formula & system & theory & remark & bond strength (BDE, 0 K) [eV] \\
\hline
gas-phase dissociation Ti(NH2)(NMe2)2 → Ti(NMe2)2 + NH2 & - & ωB97M-V//ωB97X-D3(BJ) & not checked against measurements & 4.13 \\
gas-phase bond fission of CF$_{3}$CHF yielding CF$_{3}$CF + H & parent molecule: 1,2,2,2-tetrafluoroethyl radical & ωB97M-V//ωB97X-D3(BJ) & not checked against measurements & 4.05 \\